Simulation summary

At the MACE-MPA-0 (machine-learned potential) level, tetragonal HfZr2NbO8 (I4/mmm) shows a ΔH_f of -3.25 eV per atom.

According to r2SCAN+D3(BJ), rhombohedral Sb10Te3 (R-3m) has a ΔH_f of -0.05 eV per atom.

At the SevenNet-l3i5 (machine-learned potential) level, rhombohedral Zr8SiC3 (R-3m) shows a ΔH_f of -0.58 eV per atom.

According to PET-MAD-S 1.6 (machine-learned potential), tetragonal TaTi6 (I4/mmm) has a ΔH_f of 0.11 eV per atom.

According to PET-MAD-S 1.6 (machine-learned potential), tetragonal Pb5S2SeTe2 (I4mm) has a ΔH_f of -0.57 eV per atom.

According to DFT (PBEsol), rhombohedral Ti2Co3Ga (R-3m) has a ΔH_f of -0.40 eV per atom.

According to PET-MAD-S 1.6 (machine-learned potential), Mg4Hf4Cu3AgAu4 (P-43m) has a ΔH_f of -0.34 eV per atom.

According to r2SCAN+rVV10, trigonal Mo3Co2NiSi3 (P3m1) has a ΔH_f of 0.07 eV per atom.

According to r2SCAN meta-GGA, tetragonal TiSiC2 (P-4m2) has a ΔH_f of -0.19 eV per atom.

According to HSE06 hybrid DFT, rhombohedral AgCSe3 (R-3c) (remark: doubtful: it includes the strain energy of another functional's geometry) has a ΔH_f of 0.45 eV per atom.

According to r2SCAN meta-GGA, trigonal NaMnVF6 (P312) has a ΔH_f of -3.11 eV per atom.

According to r2SCAN+D3(BJ), hexagonal WMo3S4Te4 (P-6m2) has a ΔH_f of -0.58 eV per atom.

According to HSE06 hybrid DFT, monoclinic Sr2Sb2O7 (C2/m) has a ΔH_f of -2.03 eV per atom.

At the BLYP level, tetragonal Ta2Cu3 (I4/mmm) (remark: doubtful: it includes the strain energy of another functional's geometry) shows a ΔH_f of 0.13 eV per atom.

According to HSE06 hybrid DFT, orthorhombic Hf3WCo2Ge3 (Amm2) has a ΔH_f of -0.46 eV per atom.

At the r2SCAN meta-GGA level, Nb2GaC MAX phase (P63/mmc) shows a ΔH_f of -0.64 eV per atom.